First-principles data

Within HSE06+D3, AgZn2InTe4 (I-4) is found to have a computed band gap of 1.46 eV. marcasite-type nickel diarsenide was studied in phonons alone in r2SCAN, at 300 K, where its 300 K mean free path of conduction electrons equals 12.4 nm and its electron-phonon resistivity ρ_e-ph at room temperature equals 16.03 μΩ-cm. LiTiS2 (R3m) was studied in LDA, where its G-modulus equals 24 GPa and its Young's modulus of elasticity equals 64 GPa. MgFeCrO4 (Imma) (temperature: 300, mass of: Mg, mass: 137.3) was studied in Boltzmann equation in r2SCAN+U, with Mg's mass set to 137.3 (remark: without scattering by spins), where its average lattice thermal conductivity at room temperature (BTE, r2SCAN+U) with the atomic mass of one element changed equals 23.94 W/(m·K), its maximum directional κ_lat at room temperature from the phonon BTE with r²SCAN+U force constants and an artificial mass for one element equals 25.74 W/(m·K), its minimum over directions of the lattice thermal conductivity κ_l at room temperature from r2SCAN+U Boltzmann transport with mass substitution on one element equals 22.98 W/(m·K), its ratio of highest to lowest directional lattice thermal conductivity at room temperature from the Boltzmann transport equation with r2SCAN+U and a modified atomic mass for one element equals 1.12, its directionally averaged lattice thermal conductivity of the isotopically pure crystal at room temperature from the Boltzmann transport equation using r²SCAN+U, with an altered atomic mass for one element equals 25.39 W/(m·K) and its a-axis lattice thermal conductivity at room temperature (BTE, r2SCAN+U, atomic mass of one element modified) equals 23.10 W/(m·K).